Computed values

InAlSc4N6 in Cmmm, (010) facet, 6.7 Å slab by DFT-PBE => mean nearest-neighbour distance 2.134 Å, geometric slab thickness excluding atomic radii 4.748 Å, separation of the closest pair of atoms 1.998 Å
Al9NbTa2 in C2/m by DFT (LDA) => separation of the closest pair of atoms 2.681 Å